elementary step TiBr4* → TiBr3* + Br* on the Al-terminated (110) surface of γ-TiAl by r2SCAN+rVV10//rev-vdW-DF2 (remark: the same calculation in rev-vdW-DF2 missed its lab check; the slab's lower magnetic state isn't used) => forward activation barrier from the adsorbed reactant 0.44 eV, TS energy vs. gas-phase reactant -2.12 eV